Simulation summary

1. clean AlN(10-10) surface, ordered monolayer of the carboxylic acid C13H26O2 (R-COOH → RCOO* + H*, R = dodecyl, H* on a surface anion), 3.24 molecules per nm², 1 per cell: rev-vdW-DF2 (remark: this kind of calculation missed its lab check; such tilts were far too large) inclination of the molecular tails to the surface normal 52 °
2. amorphous In-Ga-Zn-O (In:Ga:Zn = 1:2:1), Zn atom (bonded to 4 O; 3.63 Å from the defect) at interstitial H (charge -1; as H on metal; nearest metals In at 1.7 Å, Ga at 2.5 Å, Ga at 3.1 Å, Ga at 3.1 Å and In at 3.2 Å): r²SCAN (remark: not checked against measurements; a learned potential made the glass; usually not the lowest form at this charge; without the cell's charged background, about 0.2 eV higher per unit of positive charge; with the core hole its sign may differ) Zn 1s BE shift (initial state only) vs. mean Zn BE of the defect-free film 0.16 eV, change in the atom's initial-state Zn 1s binding energy on introducing the defect -0.17 eV
3. diamond-cubic Ge [Fd-3m], Co on Ge's site, neutral, 1 unpaired electron, 1e20 defects/cm³: r2SCAN + T-matrix and Boltzmann transport (remark: this method missed its lab check; leaves out scattering by the defect's spin or reorientation) κ_lat(200 K) 46.4 W/(m·K), κ_lat(400 K) 27.1 W/(m·K), κ_lat(600 K) 19.4 W/(m·K)
4. single interstitial V atom in a-Ta40W35Si25, relaxed from the largest voids, mean over sites: r²SCAN (remark: this method missed its lab check; a learned potential made the glass; other atoms move most in some hops; the glass settled further at some sites; single hops understate the barrier to diffusion) smallest single-jump activation barrier 1.30 eV, saddle-point solution energy of the lowest-barrier hop vs. bulk V 1.83 eV
5. InGaZnO4 (R3m) with Re on 11.1% of the Ga sites (1.4×10²¹ cm⁻³), crystal with Ga and Zn in separate layers, periodic array of neutral dopants, at the undoped r2SCAN lattice, site symmetry m, no spin-orbit coupling: HSE06 on r2SCAN geometries (remark: not checked against measurements; another form is close in energy, and other methods may prefer it; one dopant per cell can't show mixed charge states) no. of free carriers per dopant (host conduction or valence band) 0.00
6. CH3CH(CH)NCHCNC(CH3)CH3 on Co/Si-terminated CoSi2(110): optB88-vdW//rev-vdW-DF2 (remark: the same calculation in rev-vdW-DF2 missed its lab check) formation energy (gas-phase references: CH4, NH3, H2) 7.04 eV
7. bare α-Al2O3(1-102), ordered monolayer of the sulfonic acid C10H5F17O3S (R-SO3H → RSO3* + H*, R = 1H,1H,2H,2H-perfluorodecyl, H* on a surface anion), 2.05 molecules per nm², 1 per cell: optB88-vdW on rev-vdW-DF2 geometries (remark: not checked against measurements) ΔE_rxn per molecule (vs uncoated surface + gas, negative if favourable) -4.62 eV
8. surface step AlH3(N(CH3)3)* → N(CH3)3* + AlH3* on F-precovered Ru(0001) (11.8 F per nm²), 1.02 nm² cell: rev-vdW-DF2 (remark: this method missed its lab check on clean surfaces' barriers; an adsorbed state may be short-lived; it may split as it lands; only an estimate, as no saddle converged) activation energy from the adsorbed reactant 2.62 eV